At the PBEsol level, the (100) surface of matlockite-type BaFI (P4/nmm) (9.2 Å film) shows a mean NN distance of 2.875 Å, a film thickness (nucleus to nucleus) of 7.295 Å and a shortest interatomic distance of 2.544 Å.
At the PBEsol level, the (100) TiVGe2 surface (Imm2, orthorhombic) (6.4 Å film) shows a mean NN distance of 2.511 Å, a film thickness (nucleus to nucleus) of 4.716 Å and a shortest interatomic distance of 2.486 Å.
According to PBEsol, the (100) palladium diselenide surface (Pa-3, cubic) (12.6 Å film) has a mean NN distance of 2.458 Å, a film thickness (nucleus to nucleus) of 10.83 Å and a shortest interatomic distance of 2.400 Å.
At the LDA level, the (100) IrPtSi2 surface (Pmn2_1, orthorhombic) (5.3 Å film) shows a mean NN distance of 2.345 Å, a film thickness (nucleus to nucleus) of 3.408 Å and a shortest interatomic distance of 2.317 Å.
According to rVV10, a sheet of SnGeSb4Te8 (Cm) (2 layers) has a mean NN distance of 3.028 Å, a geometric thickness (center to center of the outermost atoms) of 25.62 Å and an average spacing between neighboring layers of 14.21 Å.
According to PBEsol, the (100) BaAg2As2 surface (I4/mmm, tetragonal) (4.5 Å film) has a mean NN distance of 2.739 Å, a film thickness (nucleus to nucleus) of 2.137 Å and a shortest interatomic distance of 2.569 Å.
At the PBE level, the (010) yttrium sesquioxide surface (Pbcn, orthorhombic) (11.6 Å film) shows a mean NN distance of 2.211 Å, a film thickness (nucleus to nucleus) of 10.68 Å and a shortest interatomic distance of 2.071 Å.
According to PBEsol, the (100) surface of YAgTe2 (P-421m) (10.4 Å film) has a mean NN distance of 2.792 Å, a film thickness (nucleus to nucleus) of 10.42 Å and a shortest interatomic distance of 2.677 Å.
According to PBEsol, a (100) thin film of zirconium(IV) oxide (about 8 Å thick, with S for the outermost O) has a mean NN distance of 2.123 Å, a geometric thickness (center to center of the outermost atoms) of 8.365 Å and a nearest-neighbour separation between a substitutional atom and the host film of 2.418 Å.
According to PBE, the (100) surface of Co2Si (Pnma) (4.9 Å film) has a mean NN distance of 2.297 Å, a film thickness (nucleus to nucleus) of 3.990 Å and a shortest interatomic distance of 2.279 Å.
At the PBE level, the (100) Ti2Ni2GeSi surface (Pmn2_1, orthorhombic) (3.7 Å film) shows a mean NN distance of 2.383 Å, a film thickness (nucleus to nucleus) of 2.448 Å and a shortest interatomic distance of 2.250 Å.
At the PBE level, the (001) FeB-type titanium monosilicide surface (Pnma, orthorhombic) (5.0 Å film) shows a mean NN distance of 2.472 Å, a film thickness (nucleus to nucleus) of 4.344 Å and a shortest interatomic distance of 2.386 Å.
At the PBE level, the (001) BaAg2SnSe4 surface (I222, orthorhombic) (8.6 Å film) shows a mean NN distance of 2.663 Å, a film thickness (nucleus to nucleus) of 7.376 Å and a shortest interatomic distance of 2.507 Å.
At the PBE+D3(BJ) level, a freestanding sheet of diarsenic tritelluride (C2/m, monoclinic) (3 layers) shows a mean NN distance of 2.744 Å, a geometric thickness (center to center of the outermost atoms) of 20.25 Å and an average spacing between neighboring layers of 7.016 Å.
At the PBE level, the (100) WTiO4 surface (Cmmm, orthorhombic) (13.4 Å film) shows a mean NN distance of 1.928 Å, a film thickness (nucleus to nucleus) of 12.97 Å and a shortest interatomic distance of 1.811 Å.
At the PBE+D3(BJ) level, a sheet of GaS (R-3m) (1 layer) shows a mean NN distance of 2.346 Å, a geometric thickness (center to center of the outermost atoms) of 4.630 Å and a lattice parameter a of 3.597 Å.
At the LDA level, the (001) manganese monogermanide surface (P2_13, cubic) (6.9 Å film) shows a mean NN distance of 2.369 Å, a film thickness (nucleus to nucleus) of 5.542 Å and a shortest interatomic distance of 2.324 Å.
According to PBEsol, the (110) CoPtAgAl surface (F-43m, cubic) (6.4 Å film) has a mean NN distance of 2.533 Å, a film thickness (nucleus to nucleus) of 4.942 Å and a shortest interatomic distance of 2.492 Å.
According to PBEsol, the (010) surface of AlIn5As6 (Cm) (12.8 Å film) has a mean NN distance of 2.560 Å, a film thickness (nucleus to nucleus) of 11.32 Å and a shortest interatomic distance of 2.461 Å.
According to PBE, the (001) low-temperature Ni3Sn2 surface (4.1 Å film) has a mean NN distance of 2.500 Å, a film thickness (nucleus to nucleus) of 3.090 Å and a shortest interatomic distance of 2.421 Å.
At the LDA level, the (11-20) HfZrN2 surface (P-6m2, hexagonal) (7.8 Å film) shows a mean NN distance of 2.142 Å, a film thickness (nucleus to nucleus) of 6.229 Å and a shortest interatomic distance of 2.055 Å.
According to PBE, the (110) surface of zinc-blende GaP (F-43m) (7.8 Å film) has a mean NN distance of 2.357 Å, a film thickness (nucleus to nucleus) of 6.277 Å and a shortest interatomic distance of 2.345 Å.
At the PBE level, the (11-20) TlIn surface (R-3m, rhombohedral) (10.4 Å film) shows a mean NN distance of 3.264 Å, a film thickness (nucleus to nucleus) of 8.641 Å and a shortest interatomic distance of 3.178 Å.
At the PBEsol level, the (11-20) Ge5SiC2 surface (P3m1, trigonal) (7.2 Å film) shows a mean NN distance of 2.110 Å, a film thickness (nucleus to nucleus) of 7.024 Å and a shortest interatomic distance of 1.881 Å.
According to PBE, the (11-20) 2H delafossite AuAlO2 surface (4.4 Å film) has a mean NN distance of 1.881 Å, a film thickness (nucleus to nucleus) of 3.105 Å and a shortest interatomic distance of 1.773 Å.
At the PBEsol level, a freestanding sheet of HfZrSn2Se8 shows a mean NN distance of 2.675 Å, a geometric thickness (center to center of the outermost atoms) of 3.178 Å, a lattice parameter a of 7.469 Å, a b of 13.25 Å, an average bond length from Zr to its 6 closest atoms of 2.689 Å and an average bond length from Hf to its 6 closest atoms of 2.672 Å.
At the PBE level, the (010) surface of Li2TaNbO6 (Amm2) (6.6 Å film) shows a mean NN distance of 1.878 Å, a film thickness (nucleus to nucleus) of 6.133 Å and a shortest interatomic distance of 1.826 Å.
At the PBE level, the (110) surface of Ba3ZnP2S (P4/mmm) (16.5 Å film) shows a mean NN distance of 2.730 Å, a film thickness (nucleus to nucleus) of 13.29 Å and a shortest interatomic distance of 2.214 Å.
At the PBEsol level, the (11-20) PtPd2Bi3 surface (R-3c, rhombohedral) (3.7 Å film) shows a mean NN distance of 2.737 Å, a film thickness (nucleus to nucleus) of 2.094 Å and a shortest interatomic distance of 2.731 Å.
According to PBE, the (11-20) surface of NiCuIn (P3m1) (8.7 Å film) has a mean NN distance of 2.564 Å, a film thickness (nucleus to nucleus) of 7.432 Å and a shortest interatomic distance of 2.483 Å.
According to PBE, the (10-10) 2H-aluminum monophosphide surface (16.8 Å film) has a mean NN distance of 2.356 Å, a film thickness (nucleus to nucleus) of 15.01 Å and a shortest interatomic distance of 2.265 Å.
At the r²SCAN level, the (110) chalcopyrite cadmium germanium diarsenide surface (I-42d, tetragonal) (12.6 Å film) shows a mean NN distance of 2.471 Å, a film thickness (nucleus to nucleus) of 11.59 Å and a shortest interatomic distance of 2.326 Å.